Simulation summary

| crystal | system | method | remark | minimum interatomic distance between O of the adsorbed molecule and H of the inhibitor layer [Å] | precursor Mo height above the top non-hydrogen atom of the undisturbed layer [Å] | total Bader charge of the adsorbed molecule [e] |
|---|---|---|---|---|---|---|
| pristine TiN(100) | Mo(CO)6 adsorbed on a full inhibitor layer of 1,3-dimethylimidazol-2-ylidene (bound by IMe → C5H7N2* + ½ H2; 3.4 per nm²), 1.78 nm² surface unit cell | r²SCAN+rVV10 | its electronic state is in doubt; the adsorbed precursor is ionized, so this holds only at about one per cell | 2.52 | 2.0 | -0.43 |